First-principles data

- an adlayer of atomic N on Al/Cu-terminated θ-CuAl2(101), 1.41 nm² cell: RPBE//rev-vdW-DF2 (remark: not checked against measurements; the surface itself rearranges; at best metastable in rev-vdW-DF2; lies above a mixture of thinner and denser layers in rev-vdW-DF2) mean formation energy per adsorbate (2.1 per nm², against N2(g)) -0.53 eV
- adlayer of atomic Ni on Ni/Si-terminated NiSi(010) (axes b < a < c), 1.16 nm² surface supercell: r2SCAN+rVV10//rev-vdW-DF2 (remark: not checked against measurements; the surface itself rearranges; at best metastable in rev-vdW-DF2; lies above a mixture of thinner and denser layers in rev-vdW-DF2; may include the slab's own magnetism; may be far too high, as forms that rebuild the surface were set aside) mean formation energy per adsorbate (20.8 per nm², against Ni(s)) 0.11 eV
- an adlayer of ZrCp on Al-terminated D023-ZrAl3(110), 2.45 nm² cell: rev-vdW-DF2 (remark: not checked against measurements; at best metastable in rev-vdW-DF2; a forced packing, past saturation) mean formation energy per adsorbate (4.5 per nm², against Zr(s), CH4(g) and H2(g)) 4.32 eV
- adsorbed OH on the (100) surface of iridium, 1.19 nm² surface supercell: rev-vdW-DF2 (remark: lies above a mixture of thinner and denser layers in rev-vdW-DF2) mean formation energy per adsorbate (3.4 per nm², against H2O(g) and H2(g)) -0.48 eV, mean formation energy per adsorbate (8.4 per nm², against H2O(g) and H2(g)) -0.38 eV, mean formation energy per adsorbate (10.1 per nm², against H2O(g) and H2(g)) -0.30 eV
- adsorbate layer of CHC on Ni2Al3(10-11) with Al termination, 1.21 nm² surface supercell: optB88-vdW//rev-vdW-DF2 (remark: not checked against measurements; at best metastable in rev-vdW-DF2) mean formation energy per adsorbate (7.4 per nm², against CH4(g) and H2(g)) 3.27 eV, mean formation energy per adsorbate (8.3 per nm², against CH4(g) and H2(g)) 3.38 eV
- atomic Ru adlayer on Al/Ru-terminated RuAl(110), 1.01 nm² surface supercell: optB88-vdW//rev-vdW-DF2 (remark: not checked against measurements) mean formation energy per adsorbate (1.0 per nm², against Ru(s)) 1.46 eV, mean formation energy per adsorbate (15.8 per nm², against Ru(s)) 0.45 eV, mean formation energy per adsorbate (16.8 per nm², against Ru(s)) 0.46 eV
- Al/Cu-terminated η2-CuAl(001) slab (axes b < c < a) with adsorbed atomic P, 1.23 nm² surface supercell: RPBE//rev-vdW-DF2 (remark: not checked against measurements) mean formation energy per adsorbate (0.8 per nm², against PH3(g) and H2(g)) -1.06 eV, mean formation energy per adsorbate (2.4 per nm², against PH3(g) and H2(g)) -0.93 eV, mean formation energy per adsorbate (4.1 per nm², against PH3(g) and H2(g)) -0.84 eV, mean formation energy per adsorbate (4.9 per nm², against PH3(g) and H2(g)) -0.82 eV
- N adatom overlayer on Rh(100), 1.16 nm² surface supercell: optB88-vdW//rev-vdW-DF2 mean formation energy per adsorbate (0.9 per nm², against N2(g)) -0.50 eV, mean formation energy per adsorbate (3.4 per nm², against N2(g)) -0.50 eV, mean formation energy per adsorbate (5.2 per nm², against N2(g)) -0.47 eV, mean formation energy per adsorbate (6.9 per nm², against N2(g)) -0.47 eV, mean formation energy per adsorbate (7.7 per nm², against N2(g)) -0.31 eV
- adlayer of dmap on Al-terminated NiAl(100), 1.0 nm² cell, dmap: 1-dimethylamino-2-propoxide: optB88-vdW//rev-vdW-DF2 (remark: not checked against measurements; a forced packing, past saturation) mean formation energy per adsorbate (5.0 per nm², against CH4(g), H2O(g), NH3(g) and H2(g)) 2.88 eV, mean formation energy per adsorbate (6.0 per nm², against CH4(g), H2O(g), NH3(g) and H2(g)) 3.71 eV
- adlayer of MeCp on Si-terminated HfSi(210) (axes b < c < a), 2.14 nm² surface supercell: rev-vdW-DF2 (remark: not checked against measurements) mean formation energy per adsorbate (0.5 per nm², against CH4(g) and H2(g)) 4.83 eV, mean formation energy per adsorbate (0.9 per nm², against CH4(g) and H2(g)) 4.83 eV, mean formation energy per adsorbate (1.4 per nm², against CH4(g) and H2(g)) 4.83 eV, mean formation energy per adsorbate (1.9 per nm², against CH4(g) and H2(g)) 4.83 eV, mean formation energy per adsorbate (2.3 per nm², against CH4(g) and H2(g)) 5.01 eV, mean formation energy per adsorbate (2.8 per nm², against CH4(g) and H2(g)) 5.18 eV